Simulation summary

compound  space group  system  theory  remark  result  expt.
CdHgTe2  P3m1  -  optB86b-vdW  doubtful: it includes the strain energy of another functional's geometry  formation energy per atom -0.20 eV/atom  -
SnPb2SiGe4  Amm2  neutral Si vacancy, 32-atom cell  r2SCAN  -  average DOS within approximately ±0.4 eV of the Fermi level 0.350 states/eV per atom  -
NaKCl2  P4/mmm  -  RPBE  -  V/N 30.8 Å^3/atom  -
In2AlP2As  P3m1  (11-20) surface, 6.2 Å film  r2SCAN+D3(BJ)  -  ionization potential (IP) 5.53 eV  -
karrooite (MgTi2O5)  Cmcm  (001) surface, 10.0 Å film  revTPSS  -  ionization potential (IP) 6.04 eV  -
K3Cl2Br  P-6m2  -  PBE0  -  theoretical largest E_g near the Fermi energy 6.251 eV; theoretical gap between the highest occupied and lowest unoccupied levels 6.251 eV  -
CuO  P42/mmc  -  LDA (VWN)  -  average DOS within approximately ±0.4 eV of the Fermi level 0.581 states/eV per atom  -
Ba2SrTi3O9  No. 38  substitutional N on the O site (N_O) (site 3 of 5), 5.56% N  PBEsol  -  lattice constant a 3.953 Å; b-axis lattice constant 16.92 Å; cell length c 5.660 Å; ⟨d_NN⟩ (dopant site, 2-fold coordination) 1.994 Å; change in cell volume per atom 0.958 %  -
CaSnTa2O7  No. 74  -  SevenNet-0 (machine-learned potential)  -  Debye temperature Θ_D from the average sound velocity 468.6 K  -
ordered Hf0.75Zr0.25O2  No. 115  neutral antisite Zr on the Hf sublattice (Zr_Hf) (site 2 of 2), 48-atom cell  r2SCAN  -  average nearest-neighbor outward relaxation at the defect site 0.013 Å; maximum atomic displacement in the host lattice 0.013 Å  -
Ga4Bi3Sb  No. 107  -  LDA  -  average DOS within approximately ±0.4 eV of the Fermi level 0.343 states/eV per atom  -
TiNbSi4  No. 38  -  MACE-MPA-0 (machine-learned potential)  -  formation energy per atom -0.52 eV/atom  -
Bi3SbSeTe5(010) surface  No. 8  6.5 Å film  LAK  doubtful: it includes the strain energy of another functional's geometry  E_surf 0.33 J m-2  -
ZrPtGe2  No. 31  -  PBEsol  -  average DOS within approximately ±0.2 eV of the Fermi level 0.381 states/eV per atom  -
hcp Ni  P63/mmc  (10-10) surface, 8.6 Å film  PBE  -  E_surf 1.94 J m-2  Ni (Fm-3m): mean surface energy 2.385 J/m² (high temperature, printed temperature unit doubtful)
WGeSi  No. 107  neutral H interstitial (H_i), 27-atom cell, from the pure elements  PBE  doubtful: it includes the strain energy of another functional's geometry  formation enthalpy 1.29 eV  -